{"compound": "monoclinic HfO2", "space_group": "P21/c, no. 14", "system": "Ti substituting for Hf (Ti_Hf)", "method": "r2SCAN", "remark": "this charge state isn't settled", "Bader charge on Ti for defect charge state q = +2 [e]": 2.34}
{"compound": "nitrogen-containing 70° asymmetric GB with boundary planes (10 -6 -4 1) and (8 -6 -2 -9) in hcp ruthenium", "system": "lowest-energy solute arrangement identified, 7.94 per nm²", "method": "r²SCAN + Landauer transport", "remark": "this method missed its lab check on pure metals' clean boundaries; the solute changed the boundary's structure; a lower structure may exist", "solute-induced increase in specific grain boundary resistance [fΩ m²]": 0.104, "RA [fΩ m²]": 0.864, "average electron reflection coefficient, incident from the (10 -6 -4 1) grain [%]": 55.0, "average electron reflection coefficient, incident from the (8 -6 -2 -9) grain [%]": 60.4, "ballistic Landauer conductance per unit area [×10¹⁵ S/m²]": 0.6678}
{"compound": "Si0.5Ge0.5(100)-(2×1), with one H on each dimer atom", "system": "F atom (in C5H3F6O2; bonded to C; one of 6 alike) of reacted hexafluoroacetylacetone (enol) (turned into C5H3F6O2 (with H from the slab, on Si)), coverage 0.82 per nm²", "method": "PBEsol ΔSCF on r²SCAN+rVV10 geometries", "remark": "not checked against measurements; one random arrangement of the alloy; other products may be lower", "F 1s binding energy shift relative to F bonded to C in gas-phase hexafluoroacetylacetone (1.34 Å from its heavy neighbor) [eV]": -1.85}
{"compound": "amorphous SiO2 with 4.1 OH per nm²", "system": "bis(2,4-dimethylpentadienyl)ruthenium adsorbed, 1.45 nm² cell", "method": "transition-state theory on r²SCAN+rVV10", "remark": "not checked against measurements; one patch of a glass that a learned potential made; the slab has a lower form", "Arrhenius activation energy for molecular desorption (250 °C) [eV]": 1.15, "log10 of the attempt frequency for molecular desorption in s⁻¹ at 250 °C": 18.0, "log10(k_des/s⁻¹) for molecular desorption at 150 °C": 4.3, "log10(k_des/s⁻¹) for molecular desorption at 250 °C": 6.9, "log10(k_des/s⁻¹) for molecular desorption at 350 °C": 8.7, "log10(k_des/s⁻¹) for molecular desorption at 450 °C": 9.9}
{"compound": "CH3CH2CH3* dissociation to CH3CH2CH2* + H* at the (211) surface of iridium", "method": "harmonic transition-state theory on r²SCAN+rVV10//rev-vdW-DF2", "remark": "the same calculation in rev-vdW-DF2 missed its lab check on barriers", "decadic logarithm of the forward rate coefficient in s⁻¹ at 200 °C": 10.6, "decadic logarithm of the forward rate coefficient in s⁻¹ at 300 °C": 10.9, "decadic logarithm of the forward rate coefficient in s⁻¹ at 400 °C": 11.1, "base-10 logarithm of the per-site reverse rate constant in s⁻¹ at 300 °C and unit coverages": 2.8, "log10 of the reaction probability per gas-surface collision at 300 °C": 0.0}
{"compound": "glassy InGaZnO4", "system": "Zn atom (with a share of the trapped electrons; neighbours O at 1.93, 1.99 and 2.12 Å; nearest metal In at 2.69 Å; 2.92 Å from the defect) at interstitial H (charge -1; as a hydroxyl; nearest metals Ga at 2.5 Å, In at 2.6 Å, Zn at 2.8 Å, Zn at 2.9 Å and In at 3.1 Å)", "method": "r2SCAN", "remark": "a learned potential made the glass; it may ionize in a larger cell; metals trap two of the electrons, and in HSE06 such forms are almost never as stable as charge +1", "Δns in the atomic sphere relative to the same atom without the defect": 0.07}
{"compound": "Si:Te (Fd-3m, 3.12 at.% substitutional, N_Te = 1.5×10²¹ cm⁻³)", "system": "periodic neutral impurities, r2SCAN lattice of the undoped host, spin-orbit coupling neglected", "method": "TASK on r²SCAN geometries", "remark": "not checked against measurements", "electron Fermi energy (EF − Ec) with the donors replaced by host atoms and their electrons compensated by jellium [eV]": 0.546}
{"compound": "amorphous HfO2 film on amorphous SiO2", "system": "Si atom (bonded to 4 O at 1.57 to 1.65 Å; 3.3 Å from the defect's centre; 0.8 Å into the amorphous SiO2 from the interface) at interstitial H (charge -1; 0.5 Å into the amorphous SiO2 from the interface) in a stack", "method": "HSE06", "remark": "one small model of the interface; includes a wider rearrangement of the stack", "ground-state intrinsic atomic orbital (IAO) charge on the silicon atom [e]": 1.77}
{"compound": "hexagonal La2O3", "space_group": "P-3m1", "system": "Ge on La's site, in its lowest form at each charge", "method": "r2SCAN", "remark": "not checked against measurements", "lowest principal elastic dipole moment at charge -1 and EF = Ev (positive sign: defect expands the lattice) [eV]": 1.3, "median eigenvalue of Pij for q = -1 and EF = Ev (positive = lattice expansion) [eV]": 2.7, "largest principal value of the elastic dipole tensor in charge state -1 with the Fermi level at the VBM (positive for lattice expansion) [eV]": 5.2}
{"compound": "greenockite (CdS)", "system": "Sb substituting for S (Sb_S)", "method": "DD-RSH-CAM", "remark": "this method missed its lab check on levels", "zero-phonon energy for electron capture at a centre of charge 0 [eV]": 1.15, "Franck-Condon shift dFC for capture of an electron by a center of charge 0 [eV]": 0.51, "avg. phonon energy (e⁻ capture at q = 0) [meV]": 22, "lower bound on the Huang–Rhys factor S for electron capture in charge state 0": 23.5, "classical activation energy for non-radiative electron capture by a centre of charge 0 [eV]": 0.20, "vertical emission energy for radiative electron capture by the 0 state [eV]": 0.64}
{"compound": "Y2Rh3Ge", "space_group": "R-3m", "method": "r²SCAN + SOC", "remark": "not checked against measurements", "electron-phonon mass enhancement parameter λ": 0.465, "λtr along the a axis": 0.442, "transport EPC constant λtr (c axis)": 0.479, "logarithmic average phonon frequency ω_log [meV]": 13.4}
{"compound": "H interstitial in an amorphous Ga-Zn mixed oxide (Ga:Zn = 1:5 by moles of metal)", "method": "HSE06", "remark": "a learned potential made the glass; not checked against measurements; a larger cell would probably lower r2SCAN's barrier at most sites", "standard deviation across sites of the minimum activation energy for a single hop of H from a metal to a hydroxyl, in the -1 charge state [eV]": 0.25}
{"compound": "Hf1 O4 Zr1", "space_group": "P-1, no. 2", "system": "Cu substituting for Zr (Cu_Zr), ordered alloy", "method": "r2SCAN", "shortest Cu–O bond length, q = -3 [angstrom]": 1.93, "Cu displacement from the ideal lattice site, charge state -3 [angstrom]": 0.95}
{"compound": "c-Si", "system": "Na–Ga defect pair (Na_i–Ga_Si), most stable geometry for each charge state", "method": "DD-r²SCAN", "lowest principal elastic dipole moment at charge 0 (positive sign: defect expands the lattice) [eV]": 10.3, "intermediate eigenvalue of the elastic dipole tensor in charge state 0 (positive for lattice expansion) [eV]": 10.3, "largest principal value of the elastic dipole tensor in charge state 0 (positive for lattice expansion) [eV]": 10.6}
{"compound": "β-Si3N4(0001) surface terminated with 6.0 NH2 and 6.0 NH per nm²", "system": "band of the symmetric N-H stretch of weakly hydrogen-bonded NH2 bonded to Si (7 modes per cell) at the reacting site before the step N-H* + MoCl5 → N-MoCl4* + HCl, A_cell = 1.5 nm²", "method": "r²SCAN+rVV10", "bond length averaged over the stretching bonds [angstrom]": 1.011, "Cartesian IFC between the bonded atoms in the bond direction [eV/Å²]": 41.8, "H-bond length d(H···N) [angstrom]": 2.24}
{"compound": "reaction MoO(Cp)* → Mo(Cp)* + O* on Mo(110)", "method": "optB88-vdW//rev-vdW-DF2", "remark": "this method puts whole depositions too far uphill", "reaction energy for separately adsorbed reactants and products [eV]": -0.06}
{"compound": "amorphous In-Ga-Zn-O (In:Ga:Zn = 1:3:6)", "system": "O atom (of those within 4 Å) whose 1s level changes most at an O vacancy holding two H (charge 0)", "method": "r²SCAN ΔSCF", "remark": "not checked against measurements; a learned potential made the glass; some sites include a lasting rearrangement of the glass", "mean O 1s binding energy of 4 sites minus that of all O atoms in the defect-free film [eV]": 0.07, "O 1s core-level binding energy shift relative to the O average in the defect-free film (minimum over 4 sites) [eV]": -0.58, "highest O 1s core-level shift among 4 sites, relative to the mean O 1s binding energy of the defect-free film [eV]": 0.64, "O 1s ΔBE spread (1σ over 4 sites) [eV]": 0.51}
{"compound": "Ti(NH3)Cp2 adsorbed on N/Ti-terminated TiN(100)", "method": "rev-vdW-DF2", "minimum adsorbate–surface Ti–N distance [angstrom]": 2.01, "shortest adsorbate-surface Ti-Ti bond length [angstrom]": 3.03, "minimum adsorbate–surface C–Ti distance [angstrom]": 2.54, "minimum adsorbate–surface H–Ti distance [angstrom]": 2.15, "max. C-C bond length (adsorbate) [angstrom]": 1.44, "longest Ti–C bond in the adsorbed species [angstrom]": 2.54}
{"compound": "gaseous Al(CH3)2Br", "method": "PBE0-D3(BJ)", "aluminum-bromine bond length (central atom to ligand atom) [angstrom]": 2.272, "aluminum-carbon bond length (central atom to ligand atom) [angstrom]": 1.942, "IAO atomic charge at the Al center [e]": 1.07, "q_Bader of the central Al [e]": 2.29}
{"compound": "wurtzite GaN", "space_group": "P63mc", "system": "As on Ga's site, net spin 0 μB at charge +2 and 1 μB at charge +1", "method": "r2SCAN", "remark": "one charge is never the lowest (negative U)", "ΔQ (+2/+1) [amu^½ Å]": 1.75, "largest single-atom relaxation between charge states +2 and +1 [angstrom]": 0.29}
{"compound": "5-layer stack of BN in Ab Bc Ab Bc Ab stacking", "system": "registry given bottom first, anions in caps", "method": "HSE06 on r²SCAN+rVV10 geometries", "remark": "not checked against measurements", "theoretical energy gap [eV]": 5.66}
{"compound": "aqueous half-reaction [Cr(OH)3(H2O)3] + H⁺ + e⁻ ⇌ [Cr(OH)2(H2O)3] + H2O", "method": "ωB97M-V/C-PCM//B3LYP-D4 with no outer waters", "remark": "the same calculation in ωB97M-V/SMD missed its lab check", "standard-state reduction potential referenced to SHE [V]": -0.31}
{"compound": "gas-phase reaction Ag(hfac)(C2Me2) → Ag(hfac) + butyne", "system": "C2Me2: 2-butyne, butyne: 2-butyne, hfac: hexafluoroacetylacetonato", "method": "ωB97M-V//PBE0-D3(BJ)", "remark": "not checked against measurements", "bond-breaking enthalpy at 298 K [kJ mol⁻¹]": 105.3, "Gibbs free energy of reaction at 298 K and 1 bar [kJ mol⁻¹]": 58, "Gibbs free energy of reaction at 500 K and 1 bar [kJ mol⁻¹]": 23, "Gibbs free energy of reaction at 700 K and 1 bar [kJ mol⁻¹]": -11}
{"compound": "gas-phase reaction CdI2 → CdI + I", "method": "r²SCAN-D4//PBE0-D3(BJ)", "bond-breaking enthalpy at 298 K [kJ mol⁻¹]": 272.5}
{"compound": "hydroxylated α-Al2O3(0001) surface with 15.3 bridging OH groups per nm²", "system": "O atom (in C9H21O3Ti; bonded to C and Ti; accepting an H bond from O; one of 3 alike) of the adsorbed product of the step O-H* + Ti(OiPr)4 → O-Ti(OiPr)3* + iPrOH, coverage = 0.73/nm2", "method": "r²SCAN ΔSCF on r²SCAN+rVV10 geometries", "remark": "its lab check passed, but had no case like this; the product may have lower forms", "O 1s binding energy (referenced to the vacuum level of the adsorbate-free surface, calibrated to one measured line) [eV]": 534.88, "O 1s chemical shift referenced to the substrate's own O 1s line [eV]": 0.64, "initial-state term of ΔEB(O 1s) relative to the substrate line [eV]": 0.96, "relaxation contribution to the O 1s chemical shift with respect to the substrate peak [eV]": -0.32}
{"compound": "zinc segregated at the Mo(001)∥TiN(001) coincidence interface", "system": "interfacial solute density of one atom per 0.79 nm², 8:9 surface cells in coincidence at 45°, TiN side strained by -0.7% and -0.7%", "method": "PBEsol", "remark": "not checked against measurements; an idealized interface, with no sites tried inside the TiN", "lowest segregation energy, referenced to a substitutional site in bulk Mo (negative values favour segregation) [eV]": -1.75}
{"compound": "aqueous oxidation of the Si-Si bond of SiH3-SiH3 (a cluster model of silicon) by H2O2 with NH3", "system": "3 further explicit waters, etchant at 1 mol/L, its parts already together, an alternative to the lowest path found, multistep oxidation", "method": "ωB97M-V/C-PCM//B3LYP-D4", "remark": "this method missed its lab check", "free energy of activation ΔG_act (25 °C, max. rise from reactants or any prior minimum) [kJ mol⁻¹]": 92.7}
{"compound": "reaction Si(CH3)2(OCH(CH2N(CH3)2)(CH3))* → Si(CH3)(OCH(CH2N(CH3)2)(CH3))* + CH3* on Cu(111)", "method": "harmonic transition-state theory on r²SCAN+rVV10//rev-vdW-DF2", "remark": "the same calculation in rev-vdW-DF2 missed its lab check on barriers", "decadic logarithm of the forward rate coefficient in s⁻¹ at 200 °C": 2.3, "decadic logarithm of the forward rate coefficient in s⁻¹ at 300 °C": 4.3, "decadic logarithm of the forward rate coefficient in s⁻¹ at 400 °C": 5.7, "base-10 logarithm of the per-site reverse rate constant in s⁻¹ at 300 °C and unit coverages": 8.8}
{"compound": "the reaction Ta(NH)Cl4* → Ta(NH)Cl3* + Cl* on N-terminated ε-TaN(10-11)", "method": "optB88-vdW//rev-vdW-DF2", "remark": "the same calculation in rev-vdW-DF2 missed its lab check; a bond is so stretched that an adsorbate may be little more than its pieces; the path may not begin at the reactant's pose", "Ea from the adsorbed reactant [eV]": 0.07}
{"compound": "amorphous ternary oxide containing indium and zinc in a mole ratio of 1 to 3", "system": "metal atom (of those within 4 Å) whose 1s level changes most at interstitial H (charge +1)", "method": "HSE06 on r²SCAN geometries", "remark": "such values missed their lab check; a learned potential made the glass; some sites include a lasting rearrangement of the glass", "mean absolute ⁶⁷Zn quadrupolar coupling constant C_Q over 15 sites where that atom is Zn [MHz]": 25.3, "minimum magnitude of the ⁶⁷Zn quadrupolar coupling constant C_Q over 15 sites where that atom is Zn [MHz]": 7.8, "⁶⁷Zn C_Q magnitude (max of 15 Zn sites) [MHz]": 42.6, "SD (1σ) of abs(C_Q) for ⁶⁷Zn over 15 Zn sites [MHz]": 11.1}
{"compound": "aqueous cleavage of the Si-F bond of SiF3-F by HO2⁻ (keeping its O-O bond)", "system": "3 extra explicit H2O, [etchant] = 1 M, associative pathway", "method": "ωB97M-V/SMD//B3LYP-D4", "remark": "this method missed its lab check", "electronic energy of the fourth transition state relative to the separated reactants (Si-F breaks and 3 H transfers) [kJ/mol]": -97.0, "product complex (PC) electronic energy relative to infinitely separated reactants [kJ mol⁻¹]": -122.4}
{"compound": "1L-MoSe2 on polar 1L-Ga2Se3 (α-In2Se3 type)", "system": "cells: 2×2 on √3×√3, twist: 30°, polar layer: strained to match, dipole toward MoSe2, fourfold side at the interface", "method": "rev-vdW-DF2 with spin-orbit coupling", "remark": "not checked against measurements", "valence-band offset ΔEv (MoSe2 minus polar layer) [eV]": -0.315, "E_VBM(MoSe2) − E_vac(below the polar layer) [eV]": -6.467}